Calculated properties

formula, theory, remark, "shortest interfacial Pt–Si bond, adsorbate Pt to surface Si [Å]", shortest Pt(adsorbate)–Pt(surface) bond length [Å], maximum Pt-C bond length within the adsorbate [Å]
Pt(CH₃)₃ on the Si-terminated PtSi(011) surface (axes b < a < c), rev-vdW-DF2, "some starts fell apart, so it may be short-lived", 2.38, 2.90, 2.18